First-principles data

sodium aluminum vanadium oxide NaAlVO4 in I-4
functional: MACE-MPA-0 (machine-learned potential)
V/N: 15.5 Å³ per atom

PtCoGeSi in Pmn2_1
functional: MACE-MPA-0 (machine-learned potential)
V/N: 14.3 Å³ per atom

CdHg3ZnS5 in R3m, at 2 GPa
functional: DFT (LDA)
V/N: 22.8 Å³ per atom

cesium beryllium chloride CsBe2Cl5 in C2
functional: DFT (r2SCAN)
V/N: 25.7 Å³ per atom